Calculated properties

Within PBEsol, Y2Ir3Zn (R-3m) is found to have a density of states within about 0.4 eV of the Fermi energy of 0.733 states/eV per atom.

Within HSE06, Pt substituting for Cu (PtCu) (next to 2 Cu and 4 Zn) in Ba2Cu4Zn5 (C2/m) (x_Pt = 8.33%) is found to have a density of states within about 0.4 eV of the Fermi energy of 0.394 states/eV per atom.

HfZrAg (I4mm) was studied in TM, where its density of states within about 0.4 eV of the Fermi energy equals 0.581 states/eV per atom.

Mo substituting for Ta (Mo_Ta) (site 3 of 3) in VTaC2 (P3) (1-in-9 replacement) was studied in optB88-vdW, where its density of states within about 0.4 eV of the Fermi energy equals 0.504 states/eV per atom.

Within PBEsol, Sn substituting for W (SnW) in WAs2 (C2/m) (x_Sn = 8.33%) is found to have a density of states within about 0.4 eV of the Fermi energy of 0.426 states/eV per atom.

Within r2SCAN+SOC, Ba2MgAu4Ge3 (C222) is found to have a density of states within about 0.4 eV of the Fermi energy of 0.416 states/eV per atom.

A neutral O interstitial defect (O_i) in Ti2PtPd (Cmmm) (supercell size: 32 atoms) was studied in r2SCAN, where its density of states within about 0.4 eV of the Fermi energy equals 0.995 states/eV per atom.

Within LDA, As substituting for Ni in B2 NiMn (Pm-3m) (1 in 16) is found to have a density of states within about 0.4 eV of the Fermi energy of 0.782 states/eV per atom, a spin polarisation of the electronic states near the Fermi level of -43.51 %, a total spin moment per cell of 67.04 μ_B and a maximum local spin moment of 3.587 μ_B.

NbAu4 (I4/m) was studied in PBEsol (remark: doubtful: the average over energy may be far from the value at the Fermi level itself, and can even change the other way), where its density of states within about 0.4 eV of the Fermi energy equals 0.764 states/eV per atom.

Within r2SCAN+SOC, Mo substituting for vanadium (Mo_V) in VW2GeSi5 (I4mm) (1-in-4 replacement) is found to have a density of states within about 0.4 eV of the Fermi energy of 0.231 states/eV per atom.

Within r2SCAN, Mg substituting for Cu (MgCu) (site 2 of 3) in Co2NiCu3Al6 (P1) (1-in-9 replacement) is found to have a density of states within about 0.4 eV of the Fermi energy of 0.290 states/eV per atom, a spin polarisation of the electronic states near the Fermi level of -10.74 % and a maximum local spin moment of 0.860 μ_B.

Within MS-B86bl, a neutral Si-on-Co antisite defect (SiCo) in ScRhCoSi2 (I-4m2) (supercell size: 25 atoms) is found to have a density of states within about 0.4 eV of the Fermi energy of 0.450 states/eV per atom.